Computed values

| compound | symmetry | theory | remark | energy of formation [eV/atom] |
|---|---|---|---|---|
| CsKWO2F4 | Cm | SCAN+rVV10 | - | -2.75 |
| Ca2LaNbO6 | C2/m | RPA@r2SCAN | - | -3.19 |
| CuTaO3 | R-3c | SevenNet-l3i5+D3(BJ) (machine-learned potential) | - | -2.00 |
| Ba2GaO3Cl | P4/nmm | WC | doubtful: it includes the strain energy of another functional's geometry | -2.62 |
| LiZrRuAs | F-43m | SCAN+rVV10 | - | -0.73 |
| BaSr3O8 | Immm | GGA-PBEsol | - | -1.96 |
| RbAuSe2 | P4/mbm | r2SCAN+rVV10 | doubtful: it includes the strain energy of another functional's geometry | -0.70 |
| BaCdBiH | P3m1 | MACE-MPA-0 (machine-learned potential) | - | -0.56 |
| Ca2YMg3 | P4/mmm | revTPSS | doubtful: it includes the strain energy of another functional's geometry | -0.08 |
| Pt2MgGa | P4/mmm | LAK | doubtful: it includes the strain energy of another functional's geometry | -0.75 |
| MgY2N | P6_3/mmc | r²SCAN | - | -0.92 |
| YCoC2 | Amm2 | GGA-PBEsol | - | -0.43 |
| NaLiCdO2 | C2/m | DFT-LDA | doubtful: it includes the strain energy of another functional's geometry | -1.58 |
| CsMg4P3 | P4/mmm | DFT-LDA | - | -0.70 |
| MgAg2SnTe4 | P-42m | GGA-PBEsol | - | -0.25 |
| In2Ga3As2Sb3 | R3m | GGA-PBEsol | - | -0.12 |